DFT results

Q: What does r²SCAN give for a neutral O interstitial in SrAl2S4 [Cccm] (28-atom cell, from the pure elements)?
A: The formation energy is -1.0 eV.

Q: What does HSE give for neutral Li in an interstitial position in SrScAgSSe2 [Cmcm, No. 63] (36-atom cell, from the pure elements) (remark: doubtful: it includes the strain energy of another functional's geometry)?
A: The formation energy is 0.2 eV.

Task: estimate the r²SCAN result for a neutral Na vacancy (site 2 of 2) in NaBaBO3 [C2/m, No. 12] (48-atom cell, from the pure elements).
Answer: formation energy 4.2 eV

Task: estimate the PET-OMAD-S (machine-learned potential) result for a neutral Pt vacancy (4-fold site) in Ba2IrPt3Ge4 [P-4m2, No. 115] (30-atom cell, from the pure elements).
Answer: formation energy 1.4 eV

Q: What does GGA-PBEsol give for a neutral Co vacancy in Co2Al3 [I4/mmm] (25-atom cell, Al-rich)?
A: The formation energy is -0.3 eV.

Task: estimate the r2SCAN+SOC result for a neutral Sr vacancy in SrRu2IrGa4 [R-3m, No. 166] (32-atom cell, from the pure elements) (remark: doubtful: it includes the strain energy of another functional's geometry).
Answer: formation energy 3.5 eV

Task: estimate the GGA-PBEsol result for neutral B in an interstitial position in ordered Zr0.4Ti0.6N [Immm, No. 71] (50-atom cell, from the pure elements).
Answer: formation energy 4.0 eV

Q: What does HSE give for a neutral Cu vacancy (site 1 of 2) in Cu3VS2Te2 [Cmm2, No. 35] (32-atom cell, from the pure elements) (remark: doubtful: it includes the strain energy of another functional's geometry)?
A: The formation energy is 1.4 eV.

Q: What does r²SCAN give for a neutral Ta vacancy in Ba3ScTa2O9 [P-3m1, No. 164] (30-atom cell, from the pure elements)?
A: The formation energy is 12.4 eV.

Q: What does r²SCAN give for a neutral Pd vacancy (next to 2 Hf, 4 Pd and 6 Zn) in HfPd6Zn5 [Cmmm, No. 65] (36-atom cell, from the pure elements)?
A: The formation energy is 2.0 eV.

Q: What does r2SCAN+rVV10 give for a neutral Si antisite on the Ge site in ordered Ge0.25Si0.75 [Pmmn, No. 59] (32-atom cell, Si-rich)?
A: The formation energy is 0.0 eV.

Task: estimate the optB88-vdW result for a neutral Si vacancy in Pt2Ni2GeSi [P4mm, No. 99] (24-atom cell, from the pure elements) (remark: doubtful: it includes the strain energy of another functional's geometry).
Answer: formation energy 2.3 eV

Task: estimate the GGA-PBEsol result for a neutral Sn vacancy (site 1 of 2) in MgSn2HgSe4 [P2/m, No. 10] (32-atom cell, from the pure elements).
Answer: formation energy 0.8 eV

Q: What does PET-OMat-S (machine-learned potential) give for a neutral Tl vacancy in CaTl2Br4 [P-1, No. 2] (35-atom cell, from the pure elements)?
A: The formation energy is 1.4 eV.

Task: estimate the HSE06+D3(BJ) result for a neutral Se vacancy (site 5 of 6) in InGa7Te2Se6 [P1, No. 1] (32-atom cell, from the pure elements) (remark: doubtful: it includes the strain energy of another functional's geometry).
Answer: formation energy 3.6 eV

Task: estimate the OFR2 result for a neutral Ti antisite on the Mo site (site 1 of 4) in TiNbMo6 [Amm2, No. 38] (32-atom cell, from the pure elements) (remark: doubtful: it includes the strain energy of another functional's geometry).
Answer: formation energy 0.0 eV

Task: estimate the HSE result for a neutral Sc vacancy (next to 2 As and 4 Te) in Sc4AsTe4 [C2/m, No. 12] (27-atom cell, from the pure elements) (remark: doubtful: it includes the strain energy of another functional's geometry).
Answer: formation energy 2.5 eV

Task: estimate the MACE-MPA-0 (machine-learned potential) result for a neutral Na antisite on the K site (20-fold site) in K3NaP2O6F2 [P-3m1, No. 164] (28-atom cell, from the pure elements).
Answer: formation energy 0.2 eV

Q: What does GGA-PBEsol give for a neutral vanadium antisite on the Al site in ZnVAlO4 [Imma, No. 74] (28-atom cell, from the pure elements)?
A: The formation energy is 1.8 eV.

Task: estimate the r²SCAN result for a neutral Al vacancy (next to 4 Al, 2 B and 8 Ru) in Ru4Al3B2 [P4/mmm, No. 123] (36-atom cell, from the pure elements).
Answer: formation energy 3.1 eV

Q: What does GGA-PBEsol give for a neutral Ge antisite on the Mg site in Mg3CuAl3Ge2 [P31m, No. 157] (27-atom cell, from the pure elements)?
A: The formation energy is 0.8 eV.

Task: estimate the r²SCAN result for a neutral Ga antisite on the Sb site (site 5 of 5) in ordered Ga0.8Al0.2Sb [Cm, No. 8] (30-atom cell, from the pure elements) (remark: doubtful: it includes the strain energy of another functional's geometry).
Answer: formation energy 1.3 eV

Q: What does GGA-PBEsol give for a neutral Na antisite on the Rb site in Rb2NaAsF6 [Fm-3m, No. 225] (40-atom cell, from the pure elements)?
A: The formation energy is 0.6 eV.

Task: estimate the PBEsol+D3 result for a neutral La vacancy in LaOH [R-3m, No. 166] (24-atom cell, from the pure elements) (remark: doubtful: it includes the strain energy of another functional's geometry).
Answer: formation energy 10.7 eV